Simulation summary

According to r2SCAN molecular dynamics, the recoil ejection of N from the surface of initially clean Cu(110) with 5.6 N atoms added per nm² (outermost N atom with 4 N-Cu bonds to the surface, 5.747 eV recoil along the outward surface normal, 0.72 nm² cell, 0 K, single trajectory) has a rise of the N (at 104.04 fs) of 3.53 Å.
At the HISS level, the F-S pair (F_N–S_N) in wurtzite GaN in P63mc (net magnetization 0 μB (q = +3), 1 μB (q = +2), metastable geometry for q = +3) (remark: one charge is never the lowest (negative U); the pair isn't bound at some charges; one vibration describes it poorly; from an extrapolated curve; such values missed their lab check) shows a Huang Rhys factor (charge +2, from the geometry of charge +3) of 45.
At the DFT (r2SCAN) level, Pb diffusion in bulk Rh (remark: this method missed its lab check) shows a migration barrier of the pair of substitutional Pb and a vacancy on Rh sites of 1.94 eV.
At the harmonic transition-state theory on optB88-vdW//rev-vdW-DF2 level, the reaction NiO(tmeda)* → NiO* + tmeda* on Ni(111) (tmeda: tetramethylethylenediamine) (remark: the same calculation in rev-vdW-DF2 missed its lab check on barriers; the saddle has no imaginary mode on a rigid slab; DFT didn't follow the whole path) shows a log10 of the forward rate constant in s⁻¹ (200 °C) of -2.5, a log10 of the forward rate constant in s⁻¹ (300 °C) of 0.3, a log10 of the forward rate constant in s⁻¹ (400 °C) of 2.3 and a log10 of the backward rate constant in s⁻¹ (300 °C, per site at unit coverages) of 10.1.
At the hybrid DFT (HSE06) level, a near-interface oxygen interstitial in HfO2/SiO2/strained Si0.5Ge0.5(001) (lattice-matched in plane to Si) (0.8 Å into the amorphous SiO2 from interface 1, the upper (001) face of Si0.5Ge0.5 against SiO2, bonded to 2 Si at charge 0, bonded to 2 Si at charge -2, Fermi level at the VBM of Si0.5Ge0.5, against O2 molecules) (remark: one site in one model; its rebonding leaves an atom further out short of a bond; not converged with the cell's size; not checked against measurements) shows a formation energy (charge 0) of -2.25 eV and a formation energy (charge -1) of -1.70 eV.
At the rev-vdW-DF2 level, SiCl2N(C(CH3)(NCH(CH3)2))(CH(CH3)2) adsorbed on Ni/Si-terminated NiSi(010) (axes b < a < c) shows a N-Si bond length within the adsorbate of 1.81 Å and a longest Si-Cl bond length within the adsorbate of 2.13 Å.
According to HSE06 + one-dimensional multiphonon theory, an O vacancy defect in rutile SnO2 (total spin moment of 1 μB in the +1 charge state and 0 μB in the 0 charge state) (remark: from an extrapolated curve; near or past the s-wave limit, so it only shows fast capture; such values missed their lab check badly, and real capture can be far faster) has a direct multiphonon capture cross-section at 300 K (electron capture at charge +1) of 7.1e-13 cm², a direct multiphonon capture cross-section at 150 K (electron capture at charge +1) of 1.1e-12 cm², a direct multiphonon capture cross-section at 450 K (electron capture at charge +1) of 5.5e-13 cm², a direct multiphonon capture coefficient at 300 K (electron capture at charge +1) of 1.7e-05 cm³/s and an activation energy of the capture cross-section near 300 K (electron capture at charge +1) of -0.02 eV.
At the rev-vdW-DF2 with spin-orbit coupling level, the MoSi2N4/MoSi2N4 bilayer at 0° twist in AbBcBbA BcCaCcB registry (compressed along the stacking direction at 1 GPa, stacking written bottom first, anions in caps) (remark: not checked against measurements) shows a calculated band gap of 1.55 eV.
According to RPBE on r2SCAN geometries, Cd diffusion by exchange with a vacancy in Ti2N in P42/mnm (substitutional on the Ti site, paired with V_Ti) (remark: not checked against measurements; the host rearranges differently round the pair and the lone vacancy) has a solute-vacancy binding energy (positive if they attract) of 1.06 eV.
At the LAK on r2SCAN geometries level, BAs (F-43m) with Si on 1.56% of the As sites (5.7×10²⁰ cm⁻³) (periodic array of neutral dopants, at the undoped r2SCAN lattice, no spin-orbit coupling) (remark: not checked against measurements) shows a shift of the valence band edge on doping (aligned at the host's cores) of 0.076 eV, a spectral weight kept by the valence band edge of 97 %, a share of the valence band edge on Si of 1.7 %, a shift of the conduction band edge on doping (aligned at the host's cores) of 0.035 eV, a spectral weight kept by the conduction band edge of 99 % and a share of the conduction band edge on Si of 0.4 %.
According to r2SCAN ΔSCF on HSE06 geometries, an O atom (bonded to 3 Al at 1.73 to 1.87 Å; 2.7 Å from the defect's centre; 5.7 Å into the amorphous Al2O3 from the interface) at an O vacancy (charge 0; 4.2 Å into the amorphous Al2O3 from the interface) in a stack of amorphous ZrO2 on an amorphous Al2O3 substrate (remark: atoms' shifts narrowly missed their lab check; one small model of the interface; includes this model's interface dipole) has a core-level O 1s binding-energy shift (relative to the mean line inside the amorphous ZrO2 without the defect) of 0.71 eV.
According to HSE06 + one-dimensional multiphonon theory, a C-on-La substitution in hexagonal La2O3 (net magnetization 3 μB (q = +4), 2 μB (q = +3), metastable geometry for q = +3) (remark: it has rearranged away from the named sites; the same atoms are lower as another defect; the spin is unsure; the host also self-traps holes; the repulsion is overstated; such values missed their lab check badly, and real capture can be far faster) has a direct multiphonon capture cross-section at 300 K (hole capture at charge +3) of 1.5e-21 cm², a direct multiphonon capture cross-section at 150 K (hole capture at charge +3) of 8.4e-24 cm², a direct multiphonon capture cross-section at 450 K (hole capture at charge +3) of 1.7e-20 cm², a direct multiphonon capture coefficient at 300 K (hole capture at charge +3) of 1.2e-14 cm³/s and an activation energy of the capture cross-section near 300 K (hole capture at charge +3) of 0.17 eV.